When Cl occupying an interstitial site under the (131) surface of TiSi2 in the C54 structure with mixed Si/Ti termination (a < b < c axes, 1.4 Cl atoms/nm² coverage, favoured site 2.15 to 4.3 Å below the surface) is calculated with r²SCAN+rVV10 on rescaled rev-vdW-DF2 geometries (remark: the same calculation in rev-vdW-DF2 missed its lab check on pure metals; a host atom moved far off its site; metastable, as a structure with a displaced host atom lies over 1 eV lower), the energy of absorption per Cl atom from HCl gas, releasing ½ H2 gas (negative for exothermic uptake) is 4.67 eV and the relative energy vs. surface Cl is 6.75 eV.